We ran r2SCAN on Ti3CoAu [Cmcm] and found that its N(EF) is 0.70 per eV per atom.

When Ag3In [P63/mmc] is calculated with r2SCAN, the N(EF) is 0.31 per eV per atom.

We ran r2SCAN on Sc5Pt2 [Ibam] and found that its N(EF) is 0.93 per eV per atom.

We ran r2SCAN on CaPt7Bi2P2 [I4/mmm] and found that its N(EF) is 0.44 per eV per atom.

When CaNiCu2Ga4 [R-3m] is calculated with r2SCAN, the N(EF) is 0.31 per eV per atom.

We ran r2SCAN on Ta5Mo4Rh [P4/mmm] and found that its N(EF) is 0.53 per eV per atom.

We ran r2SCAN on Mg2Cu3Ga4 [Fmmm] and found that its N(EF) is 0.35 per eV per atom.

When Ba2Au2In3 [C2/m] is calculated with r2SCAN, the N(EF) is 0.57 per eV per atom.